Computed values

Task: estimate the r2SCAN result for YAl₇N₈ in Cm.
Answer: electron Fröhlich coupling constant 0.698, electron-polaron binding energy E_b 71 meV, polaronic electron mass 0.34 m_0, valence-band Fröhlich constant 3.10 and mean LO phonon frequency ω_LO 102 meV

Q: What does r²SCAN+rVV10 and r²SCAN give for HgCd3S4 in Pmn21?
A: The electron Fröhlich coupling constant is 0.547, the electron-polaron binding energy E_b is 17 meV, the polaronic electron mass is 0.14 m_0, the valence-band Fröhlich constant is 1.37, the polaron binding energy E_p (holes) is 43 meV and the m* (hole polaron) is 1.2 m_0.

Task: estimate the r2SCAN result for Ag3PS4 in Pmn21.
Answer: electron Fröhlich coupling constant 0.586, electron-polaron binding energy E_b 15 meV, polaronic electron mass 0.27 m_0, valence-band Fröhlich constant 1.21, polaron binding energy E_p (holes) 31 meV and m* (hole polaron) 1.2 m_0

Q: What does r2SCAN give for Sr2CdTeO6 in P21/c?
A: The electron Fröhlich coupling constant is 1.97, the electron-polaron binding energy E_b is 109 meV, the polaronic electron mass is 0.60 m_0, the valence-band Fröhlich constant is 5.52 and the mean LO phonon frequency ω_LO is 54 meV.